Calculated properties

compound; symmetry; case; method; remark; mean in-plane tensile surface stress [N/m]
rutile VO2; P42/mnm; (100) surface, ending in O over V; r²SCAN; -; -0.6
PtSeSn (100) surface; Pca2_1, No. 29; terminated by SnSe over 2 Pt; r²SCAN; -; -0.5
CrGe3Sm (10-11) surface; P6_3/mmc, No. 194; terminated by a half-occupied layer of Cr over Sm; r²SCAN; -; 0.7
Ba2VSe4; P21/m; (001) surface, ending in Ba over Se; r²SCAN+rVV10; -; 0.5
Ca3Pd7Si4 (001) surface; C2/m, No. 12; terminated by a half-occupied layer of Pd over Pd and Ca; r²SCAN; -; 1.0
clinopyroxene CoGeO3 (110) surface; -; terminated by O over Co; r²SCAN+U; -; 1.3
Sr2CuO3; Immm; (001) surface, ending in O over Sr; r²SCAN; -; 1.9
GeNdSi (013) surface; Imma, No. 74; terminated by Si over Ge; r²SCAN; -; 0.7
ScSe5 (001) surface; Cmcm, No. 63; terminated by Se over Se and ScSe; r²SCAN+rVV10; -; -2.5
In2PdYb (100) surface; Cmcm, No. 63; terminated by In2PdYb over In2PdYb; r²SCAN; -; 0.8
Sc5Se6 (131) surface; C2/m, No. 12; terminated by Sc5Se6 over Sc5Se6; r²SCAN; -; 1.3
Heusler LuPd2In; Fm-3m; (111) surface, ending in half a plane of In over Pd; r²SCAN; -; 0.7
NTm (110) surface; Fm-3m, No. 225; terminated by a half-occupied layer of NTm over NTm; r²SCAN; 4f levels left out; 0.7
Br3La6Si7 (010) surface; Pmmn, No. 59; terminated by La over Br; r²SCAN; -; 0.1
FeS6Ta3 (10-10) surface; P6_322, No. 182; terminated by a half-occupied layer of Ta2S4 over FeTa2S4; r²SCAN; -; -0.1
Ni2TiIn; Fm-3m; (100) surface, ending in half a plane of Ni over TiIn; r²SCAN; -; 2.2
AlCaPd (001) surface; Pbcm, No. 57; terminated by a half-occupied layer of Al over CaPd; r²SCAN; -; 0.8
As2BaCu2 (101) surface; I4/mmm, No. 139; terminated by As over Cu; r²SCAN; -; 1.4
InNb3S6 (0001) surface; P6_3/mcm, No. 193; terminated by a half-occupied layer of In over 3 S; r²SCAN; -; -0.7
chalcopyrite AgAlSe2; I-42d; (110) surface, ending in Se over AgAl; r²SCAN; -; 0.7
CsF4Ti (001) surface; P4/nmm, No. 129; terminated by a half-occupied layer of Cs over Cs; r²SCAN+U; -; -0.5
NiS4Ti2 (100) surface; C2/m, No. 12; terminated by a half-occupied layer of Ni over 2 S; r²SCAN; -; -0.9
Al2Co3Si3 (010) surface; P-1, No. 2; terminated by Si over Al; r²SCAN; -; 3.6
α-Sc (0001) surface; -; terminated by Sc over Sc; r²SCAN; -; 0.7
SnS; Cmcm; (001) surface, ending in SnS over SnS; r²SCAN+rVV10; -; 0.0
CoO6SnTe (0001) surface; P-31c, No. 163; terminated by a half-occupied layer of Co over 3 O; r²SCAN+U; -; -2.2
CuSiTm (10-10) surface; P6_3/mmc, No. 194; terminated by a half-occupied layer of Tm over CuSi; r²SCAN; -; -0.3
Al12Co7 (100) surface; P-1, No. 2; terminated by Co over 2 Al; r²SCAN; -; 2.0
B2Ir3Tm (0001) surface; P6/mmm, No. 191; terminated by a half-occupied layer of TmB2 over 3 Ir; r²SCAN; -; -1.4
AsInTeZn (11-20) surface; R3m, No. 160; terminated by AsInTeZn over AsInTeZn; r²SCAN+rVV10; -; 0.4
Mo5Ta3 (011) surface; Immm, No. 71; terminated by a half-occupied layer of Ta over Mo, Mo, Ta, Mo and Ta; r²SCAN; -; 2.6
C12H6Li2O4 (102) surface; P2_1/c, No. 14; terminated by 2 H over O; r²SCAN+rVV10; -; 0.0